Computed values

LDA run on CuAuCo (space group #156), +3% biaxial strain in the (11-20) plane, other dimensions held finished: N(E) within ~0.2 eV of E_F = 1.103 states/eV per atom, average v_F = 3.052 10⁵ m/s, degree of spin polarisation around E_F = -70.61 %, maximum site-projected spin moment = 1.711 μ_B
r2SCAN+D3(BJ) run on Ca4Sr2P3At3 (space group #12) finished: hole effective mass (harmonic mean over directions) = 0.671 m_0